Task: estimate the DFT-HSE06 result for Y₂PdGa [P4/mmm, #123].
Answer: DOS near E_F (about ±0.2 eV) 0.456 states/eV per atom and Fermi velocity averaged over the Fermi surface 4.950 10⁵ m/s

Task: estimate the DFT-r2SCAN result for Pd3PtNi4Ge2Si2 [I4mm].
Answer: mean atomic volume 13.1 A^3/atom